First-principles data

According to r²SCAN, a (112̄0) slab of RbNbCl₆ [R3̄] (14.1 Å slab) has an ionization energy of 7.8 eV.

According to HISS, a (112̄0) slab of Cd₂ZnSe₃ [P3m1] (8.4 Å slab) has an ionization energy of 6.6 eV.

According to HISS, a (100) slab of Ga₂AlN₂P [Imm2] (5.1 Å slab) has an ionization energy of 6.4 eV.

At the GAM level, a (010) slab of NaBi₂NbO₆ [P2₁/c] (12.1 Å slab) shows an ionization energy of 5.7 eV.

According to GGA-PBEsol, a (110) slab of sodium gallate [I4̄2d] (5.5 Å slab) has an ionization energy of 5.5 eV.

According to r2SCAN+D3(BJ)-ATM, a freestanding sheet of AgP₂VS₆ (remark: not the ground state) has an ionization energy of 6.1 eV.

At the GGA-PBEsol level, the (11-20) surface of KICl2 [P63/mmc] (5.0 Å film) shows an ionization energy of 6.3 eV.

According to LDA, a (010) slab of AgGaSTe [Cc] (12.7 Å slab) has an ionization energy of 5.5 eV.